crystal, symmetry, system, theory, result
KSrBrI2, Cmcm, "neutral K on the Sr site, 30 atoms per supercell", vdW-DF2, total magnetization of the cell 1.004 Bohr magnetons; maximum spin magnetic moment on a single atom 0.115 Bohr magnetons
Mg2Sc2Au2AgZn, P-4m2, -, DFT (PBEsol), "near-Fermi-level density of states (DOS, window half-width ≈ 0.4 eV) 0.521 states/eV per atom"